DFT results

We ran SCAN+rVV10 on Au3AsSe4 (space group P-43m) and found that its atomic volume is 24.8 Å³/atom.
When LaTeF (space group No. 194) is calculated with PET-MAD-S 1.6 (machine-learned potential), the atomic volume is 24.2 Å³/atom.
When GaBrI2 (space group P-1) (at 8 GPa) is calculated with r²SCAN+D3(BJ), the minimum optical phonon frequency ω_min at the Γ point (imaginary modes negative) is 46.02 cm⁻¹.
When Ca₆Se₃Te₂S (space group No. 12) is calculated with DFT-r2SCAN, the average distance from Te to its 6 nearest neighbors is 3.110 angstrom and the average distance from S to its 6 nearest neighbors is 2.949 angstrom.
We ran DFT-PBEsol on Sn₂ZnN (space group No. 194) (same cell size and shape as Ti₂ZnN) and found that its DOS near E_F (about ±0.2 eV) is 0.319 states/eV per atom.
When La2TeS (space group R-3m) is calculated with DFT-PBEsol, the atomic volume is 28.3 Å³/atom.
When Zr₄Te₃S (space group No. 6) is calculated with MACE-MPA-0 (machine-learned potential), the ΔE_f is -0.99 eV atom⁻¹.
We ran DFT-r2SCAN on VIr₇ (space group No. 225) and found that its lattice constant a is 7.655 angstrom, its density is 20.68 g/cm^3 and its average nearest-neighbor distance is 2.706 angstrom.
We ran DFT (LDA) on HgZn4Te5 (space group R3m) (at 1.5 GPa) and found that its atomic volume is 28.4 Å³/atom.
We ran PET-MAD-S 1.6 (machine-learned potential) on thallium(III) selenide (space group No. 15) and found that its ΔE_f is -0.14 eV atom⁻¹.
When CaCuAl (space group No. 187) is calculated with DFT-HSE06, the calculated band gap is 0.00 eV.
When CaAuAgGe₂ (space group No. 22) is calculated with DFT-PBEsol, the DOS near E_F (about ±0.4 eV) is 0.309 states/eV per atom.